When Te at the Se position (TeSe) (site 1 of 3) in a sheet of GaSe (substitution level 1/18) is calculated with PBEsol, the calculated widest gap near the Fermi level is 1.819 eV and the calculated gap between filled and empty levels is 1.819 eV. When the (100) surface of SnAuCu (I4/mmm, no. 139) (t_film = 8.2 Å) is calculated with r2SCAN, the surface energy is 0.86 J/m2.